DFT results

At the PET-MAD-S 1.6 (machine-learned potential) level, Se2MoO9 (space group Cmmm) shows a V/N of 12.8 Å³/atom.